Calculated properties

- H interstitial near the interface of a-SiO2 and the (-201) face of β-phase Ga2O3, 0.1 Å into the β-Ga2O3 from interface 2, bonded to 1 O at charge +1, bonded to 1 Ga at charge -1: DFT (r2SCAN) (remark: one site in one model; a metastable level in HSE06; the H stays a proton, with its electrons on the stack's own atoms; its depth differs with its charge; the same calculation in HSE06 missed its lab check) E(0/-1) − EV(β-Ga2O3) 1.88 eV
- vacant oxygen site near the boundary between amorphous Al2O3 and the (-201) face of β-phase Ga2O3, 5.0 Å into the amorphous Al2O3 from interface 1: HISS (remark: one site in one model; a metastable level in HSE06; the same calculation in HSE06 missed its lab check) E(+1/0) − EV(β-Ga2O3) 4.82 eV